Computed values

LDA predicts that Pb2SSb2Te4 [R3m] has a K_0 of 40 GPa. HSE06 gives F5Fr2Zn [P4/mmm] (under uniaxial strain of +2% in the [110] direction, other dimensions fixed) (remark: without LO-TO splitting) an ω_max(Γ) of 469 cm-1.